Computed values

With r2SCAN meta-GGA, we obtain for an In atom (bonded to 6 O; 3.76 Å from the defect) at an O vacancy holding two H (charge 0; as two H on metals; the missing O was bonded to 3 In and 1 Ga; nearest metals In at 2.2 Å, In at 2.2 Å, In at 2.2 Å, Ga at 2.3 Å and In at 3.1 Å) in amorphous oxide with a metal composition of In:Ga:Zn = 4:1:1 (remark: such values missed their lab check, which had only other elements; a learned potential made the glass) a quadrupole coupling C_Q of ¹¹⁵In of 203 MHz and a field-gradient asymmetry η of 0.48. With r²SCAN+rVV10, we obtain for the reaction Y* + 3 F* + 2 Hhfac(g) → Y vacancy + YF(hfac)2(g) + 2 HF(g) at a top Y atom (originally bonded to 8 F) on YF3(010) (1.66 nm² cell) (remark: this method missed its lab check on which materials etch) an overall reaction energy per atom removed of 5.17 eV. Calculations on one Au atom on a free-standing trigonal-prismatic (1H) WS₂ monolayer lacking one S atom in the upper face and the S atom directly beneath it with rev-vdW-DF2 on r²SCAN+rVV10 geometries (remark: the same calculation in r2SCAN+rVV10 missed its lab check) yield a binding energy (at its deepest site, against the free atom, positive if bound) of 2.49 eV, an energy relative to the free atom (at the transition state for passing through) of 1.65 eV, an energy relative to an adatom on the pristine sheet (at its deepest site) of -1.67 eV and an energy relative to an adatom on the pristine sheet (at the transition state for passing through) of 2.47 eV. Calculations on H interstitial in amorphous In-Ga-Zn-O (In:Ga:Zn = 2:3:1) (N = 174 atoms, sample 8, EF − E_CBM = 0, with respect to ½H₂) with HSE06 hybrid DFT (remark: a learned potential made the glass; not checked against measurements) yield a formation energy at the most stable site (charge +1) of -0.96 eV, a formation energy at the most stable site (charge -1, counting only the hydride at -1) of 0.55 eV and a formation energy at the most stable site (charge -1, as a hydroxyl beside two trapped electrons) of -0.07 eV. Calculations on H_O in a-InZnO (In:Zn = 5:1) (over 12 sampled electron-trap-capable sites, EC − EF = 0 eV) with HISS (remark: a learned potential made the glass; not checked against measurements) yield a share of sites whose stable charge is +1 of 100 %. Calculations on gaseous BH2I (name: iodoborane) with PBE0-D3(BJ)//ωB97X-D3(BJ) (remark: not checked against measurements) yield a vertical electron affinity of 0.45 eV, an adiabatic electron affinity of 0.66 eV and an anion vertical detachment energy of 1.16 eV. Calculations on one C atom in Ru(0001) (substitutional site, top surface layer) (C shifts off the site during geometry optimization) with rev-vdW-DF2 (remark: this method missed its lab check on pure metals; metastable, as the impurity lies lower away from the site) yield a substitution energy (C taken from gaseous CH4 minus 2 H2, Ru returned to solid Ru) of 3.06 eV and a segregation energy (from the like site 4.2 Å deep, negative if this site is favored) of -1.46 eV. With PBEsol ΔSCF on r²SCAN geometries, we obtain for the F-Sb pair (Fᵢ–Sb_Si) in diamond cubic elemental silicon in Fd3̄m, #227 (charge 0, atom: Sb with 4 Si at 2.56 to 2.71 Å, part of the defect) (remark: such values missed their lab check, which had only other elements; one k-point can split like atoms by about 0.3 eV) a core-level Sb 3d binding-energy shift (relative to Sb on Si's site at charge +1) of -0.63 eV. Calculations on gas-phase fragmentation of the FeF(CO)⁻ anion to Fe(CO)⁻ and atomic fluorine with ωB97M-V//ωB97X-D3(BJ) (remark: not checked against measurements; spin-contaminated) yield a dissociation energy at 0 K of 6.10 eV. With DFT (PBEsol), we obtain for the band of the C-C stretch of CH3 bonded to C (mixed with the rock of CH3 bonded to C; skeletal bend at S bonded to C and two Cu; one mode per cell) at the reacting site after the step EtSH → SEt* + H* (EtSH dissociates at a bond to H) on bare Cu(111) (0.9 nm² cell) (remark: such values missed their lab check in r2SCAN+rVV10; the product may have lower forms) a harmonic wavenumber of 1044 cm-1. With r2SCAN meta-GGA, we obtain for monoclinic (P21/c) Hf0.5Zr0.5O2 with Ca on 3.12% of the cation sites and compensating vacancies on 1.56% of the O sites (clamped to the polar phase's (111) plane at +3% biaxial strain, in its own lowest orientation, one quasi-random Zr16Hf15CaO63 cell) (remark: not checked against measurements) a computed band gap (counting any defect levels) of 4.15 eV. Calculations on the gas-phase dissociative electron attachment e⁻ + Ni(CO)(CNMe) → Ni(CNMe)⁻ + CO (CNMe: methyl isocyanide) with PBE0-D3(BJ)//ωB97X-D3(BJ) (remark: not checked against measurements; the double hybrid and the other functionals disagree) yield a thermochemical threshold energy at 0 K of 1.91 eV. With r²SCAN on HSE06 geometries, we obtain for the H-Si pair (Hᵢ–Si_C) in 4H-carborundum in P6₃mc, #186 (4H polytype, charge 0, spin 1/2, on the hexagonal site of C, about Cs symmetry, nucleus: Si with 4 C at 1.87 to 1.89 Å, 6.48 Å from the atom with the most spin) (remark: this charge is never the stable one; the isotropic part lacks core polarization) an isotropic ²⁹Si hyperfine coupling a of -20.7 MHz and an axial ²⁹Si hyperfine coupling b (A∥ = a + 2b) of -1.63 MHz. With r²SCAN+rVV10, we obtain for the reaction MoCl5 → MoCl5* (between the inhibitors) at a full inhibitor layer of ethanol (bound by EtOH → C2H5O* + ½ H2; 6.7 per nm²) on bare W(110) surface (cell footprint 1.48 nm²) (remark: not checked against measurements; the inhibitors move aside, over an unknown barrier) a reaction energy (from the separated reactants to the adsorbed products) of -1.90 eV. Calculations on RuO4 adsorbed on a-Si₃N₄ surface at coverages of 4.3 nm⁻² for F and 4.3 nm⁻² for NH (cell footprint 1.16 nm²) with HSE06-D3(BJ)//r²SCAN+rVV10 (remark: not checked against measurements; one patch of a glass that a learned potential made; the slab has a lower form) yield a molecular adsorption energy (negative if bound) of -0.63 eV. Calculations on Cr on Ga's site in CuAu-ordered GaAlAs2 in P-4m2 (an ordered alloy, with the pure elements as reservoirs) with r²SCAN with HSE06 band edges (remark: not checked against measurements) yield a formation energy with Fermi level in mid gap of 1.58 eV and a most stable charge with Fermi level in mid gap of 0.00 e. With DD-PBE0 on HSE06 geometries, we obtain for Cu on the Zn site (Cu_Zn) in wurtzite zinc(II) oxide in P6₃mc, #186 (charge 0, spin 1/2, about Cs symmetry, nucleus: Zn with 4 O at 1.96 to 1.99 Å, 3.17 Å from the atom with the most spin) (remark: its structure isn't quite that of the measured centre; the isotropic part lacks core polarization) an isotropic ⁶⁷Zn hyperfine coupling a of -1.28 MHz and an axial ⁶⁷Zn hyperfine coupling b (A∥ = a + 2b) of -0.30 MHz. Calculations on a single gas-phase pair of neutral Ge and Zr atoms (lowest state identified, atoms colliding head-on, vs. initial relative kinetic energy) with scalar-relativistic PBE0 (remark: not checked against measurements) yield a distance of closest approach (at 1 eV) of 1.860 Å, a distance of closest approach (at 3 eV) of 1.775 Å, a distance of closest approach (at 10 eV) of 1.604 Å, a distance of closest approach (at 30 eV) of 1.373 Å, a distance of closest approach (at 100 eV) of 1.093 Å and a distance of closest approach (at 300 eV) of 0.841 Å. Calculations on the reaction MoOCl4 → MoOCl4* (between the inhibitors) at a full inhibitor layer of butanethiol (bound by BuSH → C4H9S* + ½ H2; 5.9 per nm²) on bare Mo(110) surface (cell footprint 1.54 nm²) with optB88-vdW//r²SCAN+rVV10 (remark: not checked against measurements; the inhibitors move aside, over an unknown barrier; the top may be a constrained point on the way into the layer) yield a transition-state energy (relative to the separated reactants) of 0.54 eV. With r²SCAN+rVV10//rev-vdW-DF2, we obtain for CoN in F-43m (remark: has imaginary modes; only collinear orders in a small cell were searched) a net magnetic moment per formula unit of 0.71 μB and a largest atomic moment of 0.72 μB. Calculations on a Ga atom (bonded to 4 O; 3.98 Å from the defect) at an O vacancy holding one H (charge +1; as H on metal; the missing O was bonded to 1 In and 2 Ga; nearest metals Ga at 1.7 Å, In at 2.2 Å, Ga at 2.8 Å, In at 3.4 Å and Ga at 3.6 Å) in a-InGaO (In:Ga = 1:1) with LAK on r²SCAN geometries (remark: such values missed their lab check; a learned potential made the glass; includes a lasting rearrangement of the glass; the sign means little, as η is near 1) yield a quadrupole coupling C_Q of ⁷¹Ga of 10.3 MHz. Calculations on the reaction CCHCHCCHCO* → CHCCHCHC* + CO* on Rh(211) with rev-vdW-DF2 (remark: this method missed its lab check) yield an activation barrier from the adsorbed reactant of 0.57 eV. Calculations on TiO₂ crystallized in the anatase phase ((001) film, +2% epitaxial strain, I41/amd phase, ideal anatase axes, a ≤ b) with r²SCAN+rVV10 (remark: not checked against measurements) yield a lattice constant a of 3.850 Å, a lattice constant b of 3.850 Å, a lattice constant c of 9.275 Å and a volume per formula unit of 34.38 Å³. With HSE06 hybrid DFT, we obtain for a freestanding GaSe monolayer with two adjacent Se vacancies in the same Se plane (remark: not checked against measurements) a formation energy when neutral (from solid Se) of 5.74 eV, a formation energy when neutral (Ga-rich) of 2.90 eV and a formation energy when neutral (Se-rich) of 5.74 eV. With HSE06 on r²SCAN geometries, we obtain for an O atom (bonded to 2 Ga and 1 Zn; 3.65 Å from the defect) at interstitial H (charge -1; as H on metal; nearest metals Ga at 1.5 Å, In at 2.3 Å, Zn at 2.5 Å, Zn at 2.5 Å and Zn at 3.1 Å) in amorphous oxide with a metal composition of In:Ga:Zn = 1:1:4 (remark: such values missed their lab check; a learned potential made the glass; usually not the lowest form at this charge; includes a lasting rearrangement of the glass) a quadrupole coupling C_Q of ¹⁷O of 5.57 MHz. Calculations on Re on the La site (Re_La) in hexagonal lanthanum(III) oxide with r2SCAN meta-GGA yield a Bader charge of the Re atom (defect charge -4) of -0.11 e. With HSE06 hybrid DFT, we obtain for wurtzite-phase Zn₀.₆₇Mg₀.₃₃O in which sulfur occupies 2.08% of the anion positions (fully relaxed, single Zn₃₂Mg₁₆O₄₇S SQS) (remark: not checked against measurements) a static permittivity perpendicular to c (at fixed strain) of 7.14 and a static permittivity along c (at fixed strain) of 8.18. With rev-vdW-DF2 with HSE06 band edges, we obtain for Zn on the Cd site (Zn_Cd) in zinc-blende cadmium(II) sulfide (using elemental reference phases for the atomic chemical potentials) (remark: not checked against measurements) a formation energy with Fermi level in mid gap of -0.31 eV and a most stable charge with Fermi level in mid gap of 0.00 e. Calculations on Pd replacing Re at the I2 fault, (0001) plane, in rhenium in P6₃/mmc, #194 with PBEsol on r²SCAN geometries (remark: not checked against measurements) yield a segregation energy (on the site nearest the fault plane, negative if bound) of 0.189 eV and a segregation energy (on the lowest site near the fault, negative if bound) of 0.008 eV. Calculations on NaAuGe in Imm2, #44 (r2SCAN-optimized geometry with lattice parameters a < b < c) with DFT (PBEsol) yield a ballistic conductance per area (across the (001) plane) of 0.385 ×10¹⁵ S/m², a ballistic conductance per area (across the (100) plane) of 0.504 ×10¹⁵ S/m², a ballistic conductance per area (across the (010) plane) of 0.291 ×10¹⁵ S/m², a ballistic conductance per area (across the (110) plane) of 0.448 ×10¹⁵ S/m², a ballistic conductance per area (across the (101) plane) of 0.481 ×10¹⁵ S/m² and a ballistic conductance per area (across the (011) plane) of 0.339 ×10¹⁵ S/m². With r²SCAN+rVV10, we obtain for H2S adsorbed on bare Ge(111), with adatoms and rest atoms (2×2) (coverage 0.60 per nm², intact) (remark: at best metastable, as a reacted form is lower in r2SCAN+rVV10) a shortest nonbonded distance from adsorbate S to surface Ge of 3.71 Å and a largest change in S-H bond length on adsorption of 0.003 Å. With ωB97M(2)//PBE0-D3(BJ), we obtain for the gas-phase reaction BHMe2 → BMe2 + H (remark: not checked against measurements) a bond dissociation enthalpy at 298 K of 435.3 kJ/mol.